Calculated properties

* LaGaSe2 in Pmc2_1: HSE E_f -1.58 eV/atom